Compound & Space group & Case & Theory & Remark & Result \\
\hline
Al2GeO5 & Pnnm & neutral O vacancy & HSE06 & - & M$_{tot}$(with vacancy) − M$_{tot}$(pristine) 0.00 μB \\
HfRuB$_{2}$ & Pnma, orthorhombic & - & r²SCAN & - & magnetic moment per atom 0.00 Bohr magnetons per atom \\
P$_{4}$O$_{7}$ & P2$_{1}$/c, monoclinic & - & r²SCAN+rVV10 & - & bulk modulus B 15 GPa \\
MgZnGa & C2/m, monoclinic & - & r²SCAN & - & density ρ 5.05 g/cc; energy above the lowest-energy combination of other phases 37 meV/atom; E$_{coh}$ per atom 2.13 eV per atom; D(E$_{F}$) 0.27 per eV per atom \\
Ba4H6O & P63mc & (21-30) surface & r²SCAN & - & E$_{surf}$ 0.36 J/m2 \\
Sc$_{5}$Se$_{6}$ & C2/m, monoclinic & no spin & r²SCAN & - & density ρ 4.82 g/cc; E$_{coh}$ per atom 5.13 eV per atom; D(E$_{F}$) 0.38 per eV per atom \\
Ba$_{3}$Dy$_{2}$O$_{6}$ & I4/mmm, tetragonal & (001)-oriented surface & r²SCAN & - & E$_{surf}$ 0.66 J/m2 \\
CaZrNi$_{2}$Si$_{2}$ & P$\bar{3}$m1, trigonal & - & r²SCAN & - & formation energy -0.73 eV per atom \\
BiGaO$_{4}$ & Cmmm, orthorhombic & - & HSE06 & - & computed direct band gap 1.09 eV; density ρ 8.16 g/cc; energy above the lowest-energy combination of other phases 124 meV/atom \\
BaIrGe$_{3}$ & I4mm, tetragonal & (001)-oriented surface & the study of adsorption in HSE06 (starting from r²SCAN's structures) & - & HSE06 adsorption energy of C 3.08 eV \\
Ba$_{2}$ZnAs$_{2}$ & Ibam, orthorhombic & - & r²SCAN+rVV10 & - & elongation of the Wulff shape 1.093; equilibrium morphology flatness 1.23; area fraction of the dominant facet family in the Wulff shape 29 %; average surface energy γ$_{avg}$ of the Wulff particle 0.60 J/m2; energy of formation of a 5 nm nanocrystal -1.023 eV per atom; equilibrium crystal shape (ECS) sphericity Ψ 0.91 \\
Ca$_{7}$MgZr$_{8}$(BO$_{3}$)$_{16}$ & R$\bar{3}$, rhombohedral & no spin & PBE0 & - & computed E$_{g}$ 7.07 eV \\
Sr5Al3F19 & I4/m & - & r²SCAN & - & density ρ 4.14 g/cc; energy above the lowest-energy combination of other phases 12 meV/atom; E$_{coh}$ per atom 5.43 eV per atom \\
spinel CoCr$_{2}$O$_{4}$ & - & (100)-oriented surface & r²SCAN+U & may be polar & E$_{surf}$ 1.96 J/m2 \\
TiFePt2 & I4/mmm & (102) surface & r²SCAN & - & E$_{surf}$ 2.37 J/m2 \\
HgSnS$_{3}$ & Cc, monoclinic & - & r²SCAN & - & computed E$_{g}$ 1.38 eV \\
Mg$_{4}$TeSe$_{2}$S & P$\bar{4}$m2, tetragonal & (114)-oriented surface & r²SCAN & - & VBM depth below vacuum 6.00 eV \\
2-MnP4 & P-1 & - & r²SCAN & - & rigidity modulus 125 GPa; elastic modulus 291 GPa \\
Ba$_{3}$HfTa$_{4}$O$_{15}$ & P4/mbm, tetragonal & - & r²SCAN+rVV10 & - & electron density-of-states effective mass 2.63 m_0; hole density-of-states effective mass 3.49 m_0; minimum energy separation to the next conduction band for states near the CBM 0.00 eV; electron effective mass in the lightest direction 0.39 m_0; largest principal value of the conduction-band effective mass tensor 3.28 m_0; energy separation between the CBM and the opposite-spin conduction band edge 0.00 eV \\
orthorhombic Y$_{2}$W$_{3}$O$_{12}$ & - & - & r²SCAN+U & - & bulk modulus B 35 GPa \\
CdAs$_{2}$ & I4$_{1}$22, tetragonal & (411)-oriented surface, against: water & HSE06, as a correction to r²SCAN+rVV10 & from the mean of two unlike faces & IP_HSE06 5.26 eV; electron affinity (EA) from the HSE06 hybrid functional 4.33 eV \\
Y2ScGa3O9 & P63cm & (10-10) surface & r²SCAN & - & E$_{surf}$ 1.17 J/m2 \\
KDyTe2 (potassium dysprosium telluride) & #166 & U: 5, valence: 3 & r²SCAN+U, with Dy³⁺ and U = 5 eV & - & r2SCAN+U bandgap with 4f electrons treated as valence 1.46 eV \\
wolframite InNbO$_{4}$ & - & - & QSGW with the vertex & - & vertex-corrected QSGW band gap 5.77 eV; minimum vertical gap E$_{g}$,dir at the vertex-corrected QSGW level 5.91 eV \\